DFT results

Task: estimate the r²SCAN result for Ti segregant at the Ta-terminated Cu(111)/WC-type TaN(0001) coincidence interface (substituting on the most compressed Cu site, one solute atom per 0.66 nm², matched at 4:3 surface cells, rotated by 30°, TaN strained by -0.6% and -0.6%) (remark: not checked against measurements; an idealized interface, with no sites tried inside the TaN).
Answer: segregation energy relative to a substitutional site in bulk Cu (negative = favorable segregation) -0.16 eV